1. clean (110)-oriented GaAs surface, reaction CCl4(g) → CCl3* + Cl* (dissociative adsorption; CCl3 goes to the As atom and Cl to the Ga atom) at two bonded surface atoms (bare Ga and bare As), surface supercell of 1.35 nm²: r2SCAN+rVV10 R(C-As) in the transition-state geometry, new bond 4.06 angstrom, R(Cl-Ga) in the transition-state geometry, new bond 2.35 angstrom, d(C–Cl) at the TS (bond cleaved) 2.40 angstrom, lower bound on the imaginary frequency of the transition state 224 cm^-1